r²SCAN predicts that Ag at the Σ17 (530)[001] symmetric tilt boundary in bcc Mo (one Mo atom replaced by solute per 0.87 nm² of GB, 2.6 Å from the boundary plane) (remark: this method missed its lab check) has a segregation energy relative to a substitutional site in bulk Mo (negative = favorable segregation) of -0.08 eV.

r2SCAN ΔSCF gives an O atom (neighbours Ga at 1.81 Å (which has 4 O), Ga at 1.89 Å (4 O), In at 2.15 Å (6 O)) in amorphous InGaZnO4 (cooled at 3 K/ps) (defect-free, quenched sample 5) (remark: not checked against measurements; a learned potential made the glass) an O 1s core-level binding energy shift relative to the O average in the defect-free film of 0.39 eV.

B3LYP-D4/C-PCM with 12 explicit outer waters predicts that the water-solvated [Al(C6H5O7)(H2O)3] complex (octahedral, singlet, ligand bound by 1 alcohol O and 2 carboxyl O, protonated at carboxyl O; ligand, in any protonation state: citrate) has a mean bond length from Al to the ligand's alcohol O of 1.863 Å, a dav(Al–O_carboxyl) of 1.914 Å, a mean bond length ⟨Al–Ow⟩ of 1.915 Å, a total number of HBs donated to the outer solvating waters of 7 and a number of hydrogen bonds accepted from outer-sphere water molecules of 7.

rev-vdW-DF2 predicts that the reaction Ti(CH3)* → Ti* + CH3* on Al-terminated γ-TiAl(110) has a Ti-C bond length in the transition state (breaking bond) of 3.82 Å, an abs(ν_imag) at the TS, rigid slab of 37 cm^-1, a net QTAIM charge on the adsorbate in the transition state of -0.46 e and a ΔE_ZPE‡ for the forward reaction of 0.00 eV.

ωB97M-V//r2SCAN+rVV10 predicts that a full inhibitor layer of aniline (bound by aniline → C6H6N* + H*, opening a bond of the surface) on dried amorphous SiO2, with strained, exposed Si and 1.4 free OH per nm² (1.45 nm² cell, 1.4 molecules per nm²) (remark: r2SCAN+rVV10 missed its lab check on layers' densities and losses; one more molecule would fit; one patch of a glass that a learned potential made; sensitive to the site; the slab has a lower form) has an average reaction energy per molecule of -2.22 eV.

r2SCAN+rVV10 predicts that a Ge2Si≡Si• center near the interface of HfO2/SiO2 with Si0.75Ge0.25(001) coherently strained to Si (0.6 Å into the Si0.75Ge0.25 from interface 4, the lower (001) face of Si0.75Ge0.25 against SiO2, total charge 0, reaction: Si-F + H2O → Si-OH + HF) (remark: one path at one site in one model; not checked against measurements) has a forward activation energy of 1.59 eV, a reverse barrier of 1.33 eV and a reaction energy of 0.26 eV.

vdW-DF2 gives C2H5SH(ads) on clean Ta(110) (molecular adsorption, coverage 0.81 nm⁻²) (remark: the same calculation in r2SCAN+rVV10 missed its lab check; at best metastable, as a reacted form is lower in r2SCAN+rVV10) a ΔE_ads (negative means binding) of -1.05 eV.

r²SCAN gives an extra Ir atom in amorphous Si3N4 (charge +1, mean over cells) (remark: a learned potential made the glass) an Ir Bader charge, transition-state configuration of migration of -0.04 e, a M_tot at the migration TS of 0.5 μB, a first-neighbor distance of Ir at the saddle point for migration of 1.99 Å and an E_strain of the glass (transition state of migration) of 4.02 eV.